First-principles data

BEEF-vdW predicts that neutral H$_{i}$ in Ni$_{4}$Zr$_{3}$Ge$_{2}$Si$_{2}$ (C2/m) (33-atom simulation cell, with respect to the elemental phases) (remark: doubtful: it includes the strain energy of another functional's geometry) has a formation enthalpy of 0.88 eV. r2SCAN predicts that Cu substituting for Si in Zn2SiO4-V (Imma) (1 in 4) has a unit-cell parameter a of 5.742 Å, a b-axis lattice constant of 11.65 Å, a lattice parameter c of 8.391 Å, an average distance from the impurity site to the 4 nearest atoms of 1.866 Å and a relative variation of the volume per atom of 1.454 %. WC predicts that MoVO$_{5}$ (P4/n) has a computed band-gap energy of 0.00 eV. In experiments on MoVO5 (P4/n), the optical gap is 0.9 eV (direct allowed plot, lower of two edges, photoacoustic spectroscopy). PBEsol+DMFT gives Fe$_{Ni}$ in gamma′-AlNi$_{3}$ (Pm$\bar{3}$m) (1/24 substitution) a largest lasting magnetic moment of any d shell in the paramagnetic regime of 2.324 μ_B and a largest equal-time local magnetic moment of any d shell of 2.589 μ_B.